First-principles data

compound, case, functional, remark, activation barrier from the adsorbed reactant [eV]
CH2CHCC(ads) → CHCHCC(ads) + H(ads) on the Ru(10-15) surface, -, RPBE//rev-vdW-DF2, -, 0.81
elementary step Si2H6_ad → 2 SiH3_ad on Mo(110) with a Br precoverage of 3.6 × 10¹⁴ atoms/cm², 1.12 nm² cell, r2SCAN+rVV10//rev-vdW-DF2, "the same calculation in rev-vdW-DF2 missed its lab check on clean surfaces' barriers; it may split as it lands; only an estimate, as no saddle converged; further bonds break past the saddle; the top lies below the separated reactants or products", -0.10
reaction Rh(cod)(Cp)* → Rh(cyclo[CCHCHCHCH])(cod)* + H* on Rh(111) precovered with 1.3 (Cp) per nm², "1.57 nm² cell, cod: 1,5-cyclooctadiene", RPBE//rev-vdW-DF2, "the reactant is unbound in this method, so this means little", 0.40
CHOH* fragmentation step giving CH* + OH* on a CoSi2(110) slab with an Co/Si mixed termination, -, rev-vdW-DF2, this method missed its lab check, 0.65